| Crystal | System | Method | Remark | Internuclear distance of the oxygen-molybdenum bond [angstrom] | Vertical distance above the highest heavy atom of the adsorbate-free surface [angstrom] |
|---|---|---|---|---|---|
| clean wurtzite ZnO(10-10) | O atom (bonded to Mo) of intact adsorbed MoO2Cl2, surface coverage 0.75 nm⁻² | r2SCAN+rVV10 | partly dissociated, with a bond stretched by over 18%; at best metastable, as a reacted form is lower | 1.67 | 2.8 |